{"compound": "clean W(110) surface", "system": "H2 adsorbed on a full inhibitor layer of aniline (bound by aniline → C6H6N* + ½ H2; 2.7 per nm²), 1.48 nm² cell", "method": "r2SCAN+rVV10", "shortest distance from the molecule's H to the surface's C [angstrom]": 2.76, "net Bader charge of the adsorbed molecule [e]": 0.00}